r²SCAN predicts that rhombohedral Co$_{2}$FeSc (R$\bar{3}$m) has a calculated bandgap of 0.00 eV.
r2SCAN+rVV10 shifted to the HSE06 gap predicts that triclinic C$_{5}$H$_{6}$Cl$_{2}$GaN (P$\bar{1}$) has a refractive index at 589 nm at 45° to the c axis of 1.64, an index of refraction at 589 nm along a principal axis tilted 30° from a of 1.82 and a refractive index at 589 nm at 47° to the c axis of 1.84.
r²SCAN gives tetragonal Pt$_{4}$RhSc$_{5}$ (P4/mmm) a spectral position of the reflectivity minimum of 450 nm and a reflectance at the dip of 18 %.
r²SCAN predicts that BaYPd2As2 (P-3m1) has a minimum Pd–As interatomic distance of 2.50 Å, a minimum Y–Pd interatomic distance of 3.10 Å and a minimum Ba–As interatomic distance of 3.45 Å.
r²SCAN gives tetragonal Sc$_{3}$Y$_{2}$ (I4/mmm) a shear modulus μ of 28.6 GPa, a Young's modulus of elasticity of 71.1 GPa, a Poisson's ratio of 0.24, a density of 3.62 g/cm^3, a bulk modulus B of 46.2 GPa and a universal anisotropy factor A$_{U}$ of 0.99.
r²SCAN predicts that triclinic C$_{15}$H$_{10}$ClNOS$_{2}$ (P$\bar{1}$) has a r²SCAN bandgap excluding SOC of 2.67 eV.
r²SCAN gives tetragonal Pd$_{9}$Ta$_{2}$Te (P4/mmm) a spectral position of the reflectivity minimum of 440 nm and a reflectance at the dip of 54 %.
r2SCAN+rVV10 predicts that orthorhombic BrClIr$_{2}$S$_{2}$ (Pmm2) has an average electron effective mass of 0.20 m_0.
r²SCAN predicts that triclinic Cu$_{2}$LaNi (P$\bar{1}$) has a (ρλ)_max (worst transport axis) of 25.3 ×10⁻¹⁶ Ω m².
r²SCAN gives tetragonal Au$_{4}$LaPt$_{2}$ (I4/mmm) a real dielectric function ε$_{1}$(633 nm) of -5.1 and an ε$_{2}$ at 633 nm of 15.
r²SCAN gives cubic Ga$_{7}$Ir$_{3}$ (Im$\bar{3}$m) a bare plasma frequency ω$_{pl}$ of 3.22 eV, a Fermi velocity v$_{F}$ (rms) of 4.54 ×10⁵ m/s and a ρ·λ of 22.9 ×10⁻¹⁶ Ω m².
r²SCAN predicts that CoNi4Pt (Imma) has a shortest Ni–Ni bond length of 2.36 Å, a minimum Co–Ni interatomic distance of 2.43 Å and a minimum Ni–Pt interatomic distance of 2.48 Å.